Simulation summary

According to HSE06 + SOC, substitutional Al on the Ge site coordinated by 5 Ti and 1 Ge (site 1) in an amorphous Ti0.50(Si,Ge)0.50 contact layer on Si0.5Ge0.5 (sample 13) has a bulk-to-site segregation energy of -0.89 eV and an electron injection barrier shift of -0.114 eV.
According to kinetic Monte Carlo on the mean of r2SCAN and BEEF-vdW, O/Nb(110) (300 L O2 at 600 K) (remark: a bulk oxide is more stable) has an oxygen surface coverage of 1 ML.
According to r2SCAN meta-GGA, a Σ7 twist (111) grain boundary in Cu with its roomy atom taken out and S for its tight atom has a GB excess volume of 0.630 Å and a resistance-area product of 0.407 fΩ m².
According to HSE06 (our DFT code, free layers: 2, k points: 12, layers: 4), oxygen adsorbed on +2%-strained Al(111) with a subsurface Mo layer has an adsorption energy of oxygen at a coverage of 1/4 ML of -4.17 eV and a work-function change Δφ at 1/4 monolayer of -0.05 eV.
At the r2SCAN meta-GGA level, substitutional Ga on Si site 1 (2 Ge and 2 Si neighbors) in layer 3 of the a-Ti0.62(Si,Ge)0.38/Si0.5Ge0.5 interface (sample 1) shows an excess volume introduced by the dopant of 1.55 Å^3, a residual energy E_res after removing the dopant of 9e-05 eV and an absolute value of the volume change that persists after the dopant is removed of 0.029 Å^3.
According to HSE06 + SOC, the gallium impurity occupying silicon site 2 in plane 5, surrounded by 4 Si, at an amorphous Ti0.50Si0.50 contact on silicon (sample 1) has a bulk-to-site segregation energy of -0.81 eV and an electron injection barrier shift of 0.856 eV.
According to HSE06 hybrid DFT, the Ga jump along the O-Si⁴⁺-O unit around site 30 (Si-O-Si bond angles of 169° and 150°) in model E of the Si(110)-SiO2 interface with a total charge of +1 has a formation energy referenced to the atom in crystalline Si and the host in the same charge state of 2.20 eV.
At the HSE06 + SOC level, Sb for Ge in plane 1 (site 3, with 1 Ti, 2 Ge and 1 Si as neighbours) at a contact of amorphous Ti0.33(Si,Ge)0.67 on Si0.5Ge0.5, sample 2 shows a bulk-to-site segregation energy of -1.39 eV and an electron injection barrier shift of -0.368 eV.
According to HSE06 + SOC, the B dopant occupying void site 2, surrounded by 3 Hf and 5 Si atoms, in the film of amorphous-Hf0.50Si0.50-on-Si contact sample 3 has a bulk-to-site segregation energy of -0.1 eV and an electron injection barrier shift of 0.038 eV.
According to HSE06 (our DFT code, unrelaxed, spin orbit: False), sample 11 of silicon contacted by amorphous Ti0.50Si0.50 with the Si atom at site 1 of plane 1 (adjacent to 3 Ti and 3 Si) replaced by Sn has a bulk-to-site segregation energy of -0.48 eV and an electron injection barrier shift of -0.002 eV.
According to PET-MAD (a learned potential, grain ang: 24, relaxed ang: 18), the Cu Σ11(332) grain boundary has a grain boundary energy (GBE) of 0.755 J/m^2 and a GB excess volume of 0.235 Å.
According to HSE06 hybrid DFT, Si migration along O-Si⁴⁺-O in amorphous SiO2 (model C, around site 33, Si-O-Si angles 126° and 155°) has a defect formation energy E_form, taking the atom in crystalline silicon as the reference of 3.68 eV, a reaction energy of the hop of 0.190 eV and a diffusion barrier of 1.76 eV.
According to r2SCAN (VASP, on a learned potential's structure, cutoff ev: 700), P hopping along Si³⁺-O-Si⁴⁺ at a Si(110)/SiO2 interface, model C (across 5: Si-O-Si 132°) has a defect formation energy E_form, taking the atom in crystalline silicon as the reference of 2.49 eV.
According to the mean of r2SCAN and BEEF-vdW, oxygen adsorbed on +2%-strained Re(0001) with a subsurface Ru layer has an adsorption energy of oxygen at a coverage of 1/4 ML of -3.67 eV, an E_ads(O) from 1/4 to 1/2 ML of -3.57 eV, an oxygen adsorption energy for the coverage step from 1/2 to 1 ML of -3.24 eV, a work-function change Δφ at 1/4 monolayer of 0.03 eV, a perpendicular stretch frequency ν_⊥ of O adatoms at 1/4 ML of 513 cm-1 and an energy change on swapping the surface and subsurface layers under oxygen of 0.077 eV atom⁻¹.
At the r2SCAN (VASP, on a learned potential's structure, cutoff ev: 450, mesh ang: 32, semicore: True) level, a Σ27(552) grain boundary in Mo with S in hole 1 shows a GB segregation energy E_seg per defect of -2.67 eV and a grain boundary energy (GBE) of 1.09 J/m^2.
At the HSE06 + SOC level, P for Si in the film (site 8, with 4 Ti and 5 Si as neighbours) at a contact of amorphous Ti0.50Si0.50 on Si, wide sample 4 shows a bulk-to-site segregation energy of -0.78 eV and an electron injection barrier shift of 0.061 eV.
At the HSE06 (VASP, on a learned potential's structure) level, the carbon jump from one O-site NH to another via Si⁴⁺, around site 4 (Si-O-Si bond angles 126° and 162°) in model A of the Si(001)/SiO2 interface strained by -2.9% shows a diffusion barrier of 2.94 eV.
At the CCSD(T) (Psi4, jul-cc-pV(D+d)Z) level, the reaction between HF, H2O and F(H3SiO)2Si–OH shows an energy barrier of -0.165 eV.
According to the mean of r2SCAN and BEEF-vdW, oxygen on Mo(110) at +2% strain has an adsorption energy of oxygen at a coverage of 1/4 ML of -4.30 eV, an E_ads(O) from 1/4 to 1/2 ML of -4.02 eV, an oxygen adsorption energy for the coverage step from 1/2 to 1 ML of -3.50 eV, a work-function change Δφ at 1/4 monolayer of 0.02 eV, a perpendicular stretch frequency ν_⊥ of O adatoms at 1/4 ML of 468 cm-1 and an energy change on swapping the surface and subsurface layers under oxygen of 0.00 eV atom⁻¹.
At the the mean of r2SCAN and BEEF-vdW level, a +5%-strained rhenium (0001) surface with adsorbed O atoms shows an adsorption energy of oxygen at a coverage of 1/4 ML of -3.87 eV, an E_ads(O) from 1/4 to 1/2 ML of -3.73 eV, an oxygen adsorption energy for the coverage step from 1/2 to 1 ML of -3.21 eV, a work-function change Δφ at 1/4 monolayer of 0.11 eV, a perpendicular stretch frequency ν_⊥ of O adatoms at 1/4 ML of 496 cm-1 and an energy change on swapping the surface and subsurface layers under oxygen of 0.00 eV atom⁻¹.
At the kinetic Monte Carlo on r2SCAN (VASP) level, oxygen on Ru_ML/Pt(111) exposed to 300 L O2 at 600 K shows an oxygen surface coverage of 0.84 ML.
At the the mean of r2SCAN and BEEF-vdW level, a +5%-strained iridium (111) surface with adsorbed O atoms shows an adsorption energy of oxygen at a coverage of 1/4 ML of -2.14 eV, an E_ads(O) from 1/4 to 1/2 ML of -1.46 eV, an oxygen adsorption energy for the coverage step from 1/2 to 1 ML of -1.04 eV and an energy change on swapping the surface and subsurface layers under oxygen of 0.00 eV atom⁻¹.
According to the mean of r2SCAN and BEEF-vdW, chemisorbed O on 1 ML Cu/Rh(111) has an adsorption energy of oxygen at a coverage of 1/4 ML of -1.95 eV, an E_ads(O) from 1/4 to 1/2 ML of -0.82 eV, an oxygen adsorption energy for the coverage step from 1/2 to 1 ML of 0.77 eV, a work-function change Δφ at 1/4 monolayer of 0.89 eV, a perpendicular stretch frequency ν_⊥ of O adatoms at 1/4 ML of 426 cm-1 and an energy change on swapping the surface and subsurface layers under oxygen of 0.018 eV atom⁻¹.
At the r2SCAN meta-GGA level, a Σ19(116) grain boundary in Mo with C at interstitial site 1 shows a GB segregation energy E_seg per defect of -2.41 eV, a grain boundary energy (GBE) of 0.88 J/m^2, a GB excess volume of 0.354 Å and a resistance-area product of 0.873 fΩ m².